With HSE06, we obtain for ordered Cs1.5Rb0.5AuSb (Pm, #6) a computed VBM–CBM gap of 1.61 eV.